{"compound": "monoclinic LiAuF4", "space_group": "P2_1/c", "method": "DFT (r2SCAN)", "mass density [g/cm3]": 5.63, "E_compound − E_competing phases [meV atom⁻¹]": 59, "cohesive energy (E_coh) [eV per atom]": 3.28}
{"compound": "trigonal KMgAlH6", "space_group": "P312", "method": "hybrid DFT (HSE06)", "enthalpy of formation [eV per atom]": -0.22}
{"compound": "hexagonal Na2ZnAc2S5", "space_group": "P6_3mc", "method": "r2SCAN+rVV10", "average volume per atom [Å^3/atom]": 25.7}
{"compound": "MnP-type MoAs", "method": "the RPA on formation and cohesion (on PBEsol's orbitals)", "remark": "from grey As", "RPA formation energy [eV per atom]": -0.30}
{"compound": "orthorhombic Mn2Pt3In2", "space_group": "Cmm2", "method": "DFT (r2SCAN)", "average volume per atom [Å^3/atom]": 18.0}
{"compound": "monoclinic La8(CN2)11I2", "space_group": "C2/m", "method": "r2SCAN+rVV10", "average volume per atom [Å^3/atom]": 15.7}
{"compound": "monoclinic SrIn4", "space_group": "C2/m", "method": "DFT (r2SCAN)", "E_compound − E_competing phases [meV atom⁻¹]": 114}
{"compound": "antiperovskite Ca3GeN", "method": "DFT (r2SCAN)", "enthalpy of formation [eV per atom]": -0.87}